crystal  space group  case  method  phonon resistivity ρ_ph perpendicular to c at T = 300 K [μΩ·cm]  300 K lattice-scattering resistivity along c [μΩ·cm]  electron-phonon coupling strength λ  average distance an electron travels between collisions at 300 K [nm]
SrPtCu  P-6m2  on the lattice of SrPtZn  r2SCAN meta-GGA  6.010  18.33  0.140  22.97